Calculated properties

r²SCAN+rVV10 predicts that the Pt(111)–anti-CdI2-structured Ta<sub>2</sub>C(01−11) interface has a metal–substrate distance of 2.09 Å. r²SCAN+rVV10 with HSE06 band edges gives the rhombohedral LiCoO2 (10-14)/double perovskite Ca3WO6 (001) heterojunction a valence band discontinuity ΔE<sub>v</sub> (positive if higher in LiCoO<sub>2</sub>) of 1.04 eV and a conduction band discontinuity ΔE<sub>c</sub> (positive if higher in LiCoO<sub>2</sub>) of 0.68 eV. HSE06 + SOC gives the In<sub>0.875</sub>Ga<sub>0.125</sub>As<sub>0.5</sub>Sb<sub>0.5</sub>/Ga<sub>0.9375</sub>In<sub>0.0625</sub>Sb heterojunction grown on Al<sub>0.9375</sub>Ga<sub>0.0625</sub>Sb(001) a conduction band discontinuity ΔE<sub>c</sub> (positive if higher in Ga0.9375In0.0625Sb) of 0.490 eV, a valence band discontinuity ΔE<sub>v</sub> (positive if higher in In<sub>0.875</sub>Ga<sub>0.125</sub>As<sub>0.5</sub>Sb<sub>0.5</sub>) of -0.180 eV, a theoretical energy gap of In<sub>0.875</sub>Ga<sub>0.125</sub>As<sub>0.5</sub>Sb<sub>0.5</sub> of 0.118 eV and a theoretical energy gap of Ga0.9375In0.0625Sb of 0.428 eV. r²SCAN with HSE06 band edges predicts that Rh2P on Si(110) (remark: this method failed its lab check) has an n-type Schottky barrier height of 0.64 eV and a p-type Schottky barrier height of 0.47 eV.